Calculated properties

Task: estimate the r2SCAN+rVV10 result for tetragonal ThHfSi2O8 (1 0 0) (I-4m2, No. 119) (10.3 Å film).
Answer: calculated bandgap energy 4.70 eV

Q: What does DFT (LDA) give for rhombohedral ordered Ge0.75Si0.25 (11-20) (R3m, No. 160) (11.8 Å film, hydrogen-capped)?
A: The ionization potential is 4.48 eV.

Task: estimate the SevenNet-0 (machine-learned potential) result for a neutral Nb vacancy in A15 Nb3Os (Pm-3n) (32-atom cell, Nb-rich).
Answer: E_f 2.60 eV

Q: What does MS2 give for hexagonal close-packed lutecium (0001) (10.9 Å film)?
A: The electronic density of states near the Fermi level (within about 0.2 eV) is 2.249 states/eV per atom.